{"compound": "GaAl2N3", "space_group": "Cm", "method": "revPBE", "remark": "doubtful: it includes the strain energy of another functional's geometry", "energy of formation [eV per atom]": -0.95}
{"compound": "2H-CdI2", "space_group": "P-3m1", "system": "sheet, 4 layers", "method": "DFT (LDA)", "ionization potential [eV]": 6.32}
{"compound": "indium gallium aluminum arsenide (InGaAl₈As₁₀)", "space_group": "P1", "method": "DFT (PBE)", "lattice constant a [Å]": 4.094, "lattice constant b [Å]": 10.81, "lattice constant c [Å]": 11.54}
{"compound": "ruthenium iron sulfide (RuFeS₄)", "space_group": "P2/m", "system": "neutral v_Fe, biaxial ε∥ = +1.5%, (010) plane in the ordered lattice's basis, cell size 24 atoms, μi at pure-element values", "method": "DFT (PBE)", "remark": "doubtful: it includes the strain energy of another functional's geometry", "defect formation energy [eV]": 2.75}
{"compound": "magnesium zinc oxide (Mg₂ZnO₃)", "space_group": "P-3m1", "system": "Cd_Zn, 1/6 substitution", "method": "DFT (PBEsol)", "substitution energy [eV]": 1.07}
{"compound": "(100) LaNiBN surface", "space_group": "P4/nmm", "system": "t_film = 3.7 Å", "method": "DFT (PBE)", "density of states within about 0.2 eV of the Fermi level [states/eV per atom]": 0.546}
{"compound": "calcium zinc arsenide (CaZn₂As₂)", "space_group": "P-3m1", "system": "(11-20) slab, t_film = 6.3 Å", "method": "PBE+D3", "ionization potential [eV]": 4.28}
{"compound": "polar orthorhombic HfO₂", "space_group": "Pca2₁", "system": "neutral v_O (4-fold site), O-rich limit, 24-atom supercell", "method": "DFT (PBE)", "remark": "doubtful: it includes the strain energy of another functional's geometry", "defect formation energy [eV]": 6.18}
{"compound": "(100) Si₅C surface", "space_group": "I-4m2", "system": "H-terminated 7.1 Å slab", "method": "DFT (LDA)", "electron affinity [eV]": 3.81}
{"compound": "cobalt nickel fluoride (CoNiF₄)", "space_group": "Cmmm", "system": "(010) slab, t_film = 6.7 Å", "method": "DFT (PBE)", "mean distance to the nearest neighbour [Å]": 1.998, "distance between the film's outermost nuclei [Å]": 6.133, "shortest distance between two atoms [Å]": 1.974}
{"compound": "Al₅BN₄P₂", "space_group": "P3m1", "system": "neutral v_Al (site 3 of 5), supercell of 36 atoms", "method": "DFT (LDA)", "mean outward shift of the defect site's first shell of neighbours [Å]": -0.152, "largest shift of a host atom [Å]": 2.067}
{"compound": "scandium gallium nitride (Sc₂GaN₃)", "space_group": "P-3m1", "system": "(10-10) slab, t_film = 5.4 Å", "method": "rev-vdW-DF2", "remark": "doubtful: it includes the strain energy of another functional's geometry", "surface energy [J/m²]": 2.33}